{"compound": "monoclinic InGaZnO4 (indium gallium zinc oxide)", "space_group": "P2/m", "system": "Sn-for-Ga substitution next to a vacant O site, atomically ordered alloy", "method": "PBE0", "binding energy (positive if they attract) (Sn_Ga(+1) + v_O(+2) → Sn_Ga–v_O(+3)) [eV]": -1.63, "binding energy (positive if they attract) (Sn_Ga(+1) + v_O(0) → Sn_Ga–v_O(+1)) [eV]": 1.22}